- beta-Si3N4, aluminum–silicon complex (AlSi–SiN), N site surrounded by 3 Si atoms averaging 1.73 Å away, m_tot(q = +1) = 1 μB, m_tot(q = 0) = 0 μB: HISS (remark: one charge is never the lowest (negative U); the pair isn't bound at some charges; such values missed their lab check) lattice relaxation energy in charge state +1, starting from the relaxed structure of charge state 0 0.95 eV, mean number of phonons emitted (Huang–Rhys factor) on relaxing in charge state +1 from the charge 0 geometry 19, effective phonon energy ħΩ in charge state +1, along the +1/0 configuration coordinate 42 meV, lattice relaxation energy in charge state 0, starting from the relaxed structure of charge state +1 1.14 eV, mean number of phonons emitted (Huang–Rhys factor) on relaxing in charge state 0 from the charge +1 geometry 19, effective phonon energy ħΩ in charge state 0, along the +1/0 configuration coordinate 55 meV
- wurtzite GaN [P6_3mc], beryllium–zinc complex (BeGa–ZnGa), total magnetization (μB): 0 for q = 0, 1 for q = -1: HISS (remark: one charge is never the lowest (negative U); a lower electronic state was found; such values missed their lab check) lattice relaxation energy in charge state 0, starting from the relaxed structure of charge state -1 1.33 eV
- β-Ga2O3, sulfur–vacancy complex (SO–VGa), with the Ga site 4-coordinated by O (⟨d⟩ = 1.84 Å) and the O site 3-coordinated by Ga (⟨d⟩ = 1.87 Å), net spin moment 0 μ_B at q = +1, 1 μ_B at q = 0: DD-r2SCAN (remark: one charge is never the lowest (negative U); the same atoms are lower as another defect; a lower electronic state was found; it has rearranged away from the named sites; such values missed their lab check) lattice relaxation energy in charge state +1, starting from the relaxed structure of charge state 0 2.89 eV, mean number of phonons emitted (Huang–Rhys factor) on relaxing in charge state +1 from the charge 0 geometry 40, effective phonon energy ħΩ in charge state +1, along the +1/0 configuration coordinate 71 meV, effective phonon energy ħΩ in charge state 0, along the +1/0 configuration coordinate 39 meV
- zinc blende GaAs [F-43m], interstitial rhodium (Rh(i)), total magnetization (μB): 1 for q = 0, 0 for q = -1: DFT-r2SCAN (remark: such values missed their lab check) lattice relaxation energy in charge state 0, starting from the relaxed structure of charge state -1 0.26 eV, lattice relaxation energy in charge state -1, starting from the relaxed structure of charge state 0 0.41 eV
- monoclinic ZnGaInO4 [P2/m], gallium–vacancy complex (GaZn–VZn), ordered cation arrangement, net magnetization 1 μB (q = +2), 0 μB (q = +1): DFT-HSE06 (remark: one charge is never the lowest (negative U); such values missed their lab check) lattice relaxation energy in charge state +2, starting from the relaxed structure of charge state +1 1.32 eV, mean number of phonons emitted (Huang–Rhys factor) on relaxing in charge state +2 from the charge +1 geometry 36, effective phonon energy ħΩ in charge state +2, along the +2/+1 configuration coordinate 32 meV, lattice relaxation energy in charge state +1, starting from the relaxed structure of charge state +2 1.56 eV, mean number of phonons emitted (Huang–Rhys factor) on relaxing in charge state +1 from the charge +2 geometry 41, effective phonon energy ħΩ in charge state +1, along the +2/+1 configuration coordinate 35 meV
- ordered Hf0.5Zr0.5O2 [Pc], hafnium-site tantalum (TaHf), total magnetization (μB): 2 for q = -1, 1 for q = -2: DFT-HSE06 (remark: one charge is never the lowest (negative U); such values missed their lab check) lattice relaxation energy in charge state -1, starting from the relaxed structure of charge state -2 1.59 eV, mean number of phonons emitted (Huang–Rhys factor) on relaxing in charge state -1 from the charge -2 geometry 64, effective phonon energy ħΩ in charge state -1, along the -1/-2 configuration coordinate 22 meV, effective phonon energy ħΩ in charge state -2, along the -1/-2 configuration coordinate 22 meV
- cubic Y2O3 [Ia-3], vacancy of Y, on the Y site with 6 O neighbours at a mean 2.28 Å, net spin 2 μB at charge +1 and 1 μB at charge 0: DD-r2SCAN (remark: such values missed their lab check) lattice relaxation energy in charge state +1, starting from the relaxed structure of charge state 0 1.23 eV, mean number of phonons emitted (Huang–Rhys factor) on relaxing in charge state +1 from the charge 0 geometry 32, effective phonon energy ħΩ in charge state +1, along the +1/0 configuration coordinate 34 meV, lattice relaxation energy in charge state 0, starting from the relaxed structure of charge state +1 1.40 eV, mean number of phonons emitted (Huang–Rhys factor) on relaxing in charge state 0 from the charge +1 geometry 34, effective phonon energy ħΩ in charge state 0, along the +1/0 configuration coordinate 37 meV
- monoclinic HfO2 [P21/c], Sc on Hf's site next to a vacancy of O, on the O site with 3 Hf neighbours at a mean 2.08 Å, net spin 1 μB at charge 0 and 0 μB at charge -1, in a metastable form at charge -1: DFT-r2SCAN (remark: such values missed their lab check) lattice relaxation energy in charge state 0, starting from the relaxed structure of charge state -1 0.93 eV, mean number of phonons emitted (Huang–Rhys factor) on relaxing in charge state 0 from the charge -1 geometry 26, effective phonon energy ħΩ in charge state 0, along the 0/-1 configuration coordinate 29 meV, lattice relaxation energy in charge state -1, starting from the relaxed structure of charge state 0 0.85 eV, mean number of phonons emitted (Huang–Rhys factor) on relaxing in charge state -1 from the charge 0 geometry 24, effective phonon energy ħΩ in charge state -1, along the 0/-1 configuration coordinate 27 meV
- rutile TiO2 [P42/mnm], Pt on Ti's site, net spin 1 μB at charge +1 and 0 μB at charge 0: DD-r2SCAN (remark: depends on the cell's size; such values missed their lab check) lattice relaxation energy in charge state +1, starting from the relaxed structure of charge state 0 0.65 eV, mean number of phonons emitted (Huang–Rhys factor) on relaxing in charge state +1 from the charge 0 geometry 17, effective phonon energy ħΩ in charge state +1, along the +1/0 configuration coordinate 28 meV, lattice relaxation energy in charge state 0, starting from the relaxed structure of charge state +1 0.88 eV, mean number of phonons emitted (Huang–Rhys factor) on relaxing in charge state 0 from the charge +1 geometry 23, effective phonon energy ħΩ in charge state 0, along the +1/0 configuration coordinate 31 meV
- wurtzite ZnO, oxygen-site tellurium (TeO), overall spin moment 0 μB when the defect charge is +4, 1 μB when it is +3, metastable arrangement when it is +3: DD-r2SCAN (remark: the same atoms are lower as another defect; a lower electronic state was found; one charge is never the lowest (negative U); an unsure charge correction; such values missed their lab check) lattice relaxation energy in charge state +4, starting from the relaxed structure of charge state +3 1.93 eV, lattice relaxation energy in charge state +3, starting from the relaxed structure of charge state +4 1.37 eV
- zinc blende Si0.5Ge0.5, vacancy–oxygen complex (V(Ge)–O(i)), atomically ordered alloy, net magnetization 0 μB/cell (q = 0), 1 μB/cell (q = -1), metastable structure at q = -1: DFT-r2SCAN (remark: such values missed their lab check) lattice relaxation energy in charge state 0, starting from the relaxed structure of charge state -1 0.11 eV, mean number of phonons emitted (Huang–Rhys factor) on relaxing in charge state 0 from the charge -1 geometry 9.0, effective phonon energy ħΩ in charge state 0, along the 0/-1 configuration coordinate 12 meV, lattice relaxation energy in charge state -1, starting from the relaxed structure of charge state 0 0.12 eV, mean number of phonons emitted (Huang–Rhys factor) on relaxing in charge state -1 from the charge 0 geometry 9.4, effective phonon energy ħΩ in charge state -1, along the 0/-1 configuration coordinate 13 meV
- monoclinic ZrO2, oxygen-site arsenic (AsO), O site surrounded by 4 Zr atoms averaging 2.21 Å away, m_tot(q = +4) = 1 μB, m_tot(q = +3) = 0 μB: DD-r2SCAN (remark: it has rearranged away from the named sites; one charge is never the lowest (negative U); such values missed their lab check) lattice relaxation energy in charge state +4, starting from the relaxed structure of charge state +3 0.88 eV, mean number of phonons emitted (Huang–Rhys factor) on relaxing in charge state +4 from the charge +3 geometry 20, effective phonon energy ħΩ in charge state +4, along the +4/+3 configuration coordinate 36 meV, lattice relaxation energy in charge state +3, starting from the relaxed structure of charge state +4 0.90 eV, mean number of phonons emitted (Huang–Rhys factor) on relaxing in charge state +3 from the charge +4 geometry 20, effective phonon energy ħΩ in charge state +3, along the +4/+3 configuration coordinate 37 meV